Calculated properties

compound	case	functional	remark	result
methylated amorphous SiO2 with 2.8 × 10¹⁴ Si-CH3/cm² and 1.4 × 10¹⁴ OH/cm² (SiOCH model)	reaction O-[C3H9Si]* + Ir(acac)3 → O-Ir(acac)2* + [C3H9Si]acac (Ir(acac)3 = tris(acetylacetonato)iridium) at a full inhibitor layer of (dimethylamino)trimethylsilane (bound by SiMe3(NMe2) + H* → SiC3H9* + C2H7N; 0.7 per nm²), simulation cell cross-section 1.45 nm²	HSE06-D3(BJ)//r2SCAN+rVV10	not checked against measurements; crowded by its periodic images; from a constrained structure, not a true saddle; one patch of a glass that a learned potential made; the slab may have a lower form	Ea from the adsorbed state 4.46 eV
Si(100)-2×1 with both atoms of every dimer capped by a single H	reaction Si-H* + Hf(NEtMe)4 → Si-Hf(NEtMe)3* + HNEtMe (ligand exchange on a hydrogen-ended surface), periodic surface cell, 1.18 nm²	HSE06-D3(BJ)//r2SCAN+rVV10	not checked against measurements; a lower path may exist; crowded by its periodic images	activation barrier from the adsorbed state 0.57 eV; transition state energy with respect to the isolated reactants -0.41 eV; reverse barrier from the adsorbed products 0.24 eV